DFT results

optB88-vdW//rev-vdW-DF2 predicts that Mo(CH2CHCH2)4* + O* → Mo(CH2CHCH2)3(CH2CHCH)* + OH* on Mo(110) (remark: the same calculation in rev-vdW-DF2 missed its lab check) has a reaction barrier referenced to the separately adsorbed reactants of 1.28 eV.

r2SCAN+rVV10//rev-vdW-DF2 gives CH3C(C)C(CH)CH3* + O* → CH3C(C)C(C)CH3* + OH* on Ru(0001) (remark: the same calculation in rev-vdW-DF2 missed its lab check) a reaction barrier referenced to the separately adsorbed reactants of 1.63 eV.

RPBE//rev-vdW-DF2 predicts that CH2C(O)CCHCHC* + O* → CHC(O)CCHCHC* + OH* on Rh(211) has a reaction barrier referenced to the separately adsorbed reactants of 1.45 eV.

rev-vdW-DF2 predicts that the reaction Ti(N(CH3)2)3Cp(NH)* + H* → Ti(N(CH3)2)2Cp(NH)* + HN(CH3)2* on N/Ti-terminated TiN(100) (remark: this method missed its lab check; a lower path, on which other bonds change too, may exist) has a reaction barrier referenced to the separately adsorbed reactants of 0.52 eV.

optB88-vdW//rev-vdW-DF2 gives SiCl(a) + H(a) → HCl(a) + Si(a) on Co(0001) (remark: the same calculation in rev-vdW-DF2 missed its lab check; the path may rise further; only an estimate, as no saddle converged) a reaction barrier referenced to the separately adsorbed reactants of 2.90 eV.

RPBE//rev-vdW-DF2 gives the elementary step Ir(acac)2* + O* → Ir(CH3C(O)CC(CH3)O)(acac)* + OH* over Ir(111) (acac: acetylacetonate) (remark: the barrier may be too low, as DFT didn't follow the whole path) a reaction barrier referenced to the separately adsorbed reactants of 1.84 eV.

optB88-vdW//rev-vdW-DF2 gives AlH(CH3)2Br(ads) + TiBr3(ads) → Al(CH3)2Br(ads) + TiHBr3(ads) on Al-terminated γ-TiAl(110) (remark: the same calculation in rev-vdW-DF2 missed its lab check; a bond is so stretched that an adsorbate may be little more than its pieces; close to its periodic image, so may depend on the cell's size; the barrier may be far too high, as the path may not begin at the reactant's lowest pose; only an estimate, as no saddle converged) a reaction barrier referenced to the separately adsorbed reactants of 0.46 eV.

rev-vdW-DF2 predicts that Al(C2H5)3Cl* + RuCl3* -> Al(C2H5)2Cl* + Ru(C2H5)Cl3* on Al-terminated RuAl (100) (remark: this method missed its lab check; a pose with a barely broken bond is lower; a bond is so stretched that an adsorbate may be little more than its pieces; close to its periodic image, so may depend on the cell's size; the barrier may be far too high, as the path may not begin at the reactant's lowest pose; only an estimate, as no saddle converged) has a reaction barrier referenced to the separately adsorbed reactants of 0.90 eV.

RPBE//rev-vdW-DF2 predicts that the reaction TiF4* + Si* → TiF3* + SiF* on Si-terminated C54-TiSi2(111) (remark: the surface itself rearranges; the saddle is only one stage's, and another may be higher; DFT didn't follow the whole path) has a reaction barrier referenced to the separately adsorbed reactants of 0.73 eV.

RPBE//rev-vdW-DF2 gives the reaction Cu(acac)* + H* → Cu* + Hacac* on Cu(111) (Hacac: acetylacetone (enol), acac: acetylacetonate) (remark: the saddle is only one stage's, and another may be higher; DFT didn't follow the whole path) a reaction barrier referenced to the separately adsorbed reactants of 1.08 eV.

rev-vdW-DF2 predicts that the Langmuir–Hinshelwood step Al(CH3)(a) + H(a) → Al(a) + CH4(a) on the (111) face of Ni (remark: this method missed its lab check) has a reaction barrier referenced to the separately adsorbed reactants of 1.90 eV.

r2SCAN+rVV10//rev-vdW-DF2 gives TaCl5* + SiI3* -> TaCl4* + SiClI3* on Si-terminated TaSi2 (10-12) (remark: the same calculation in rev-vdW-DF2 missed its lab check; further bonds break past the saddle) a reaction barrier referenced to the separately adsorbed reactants of 1.04 eV.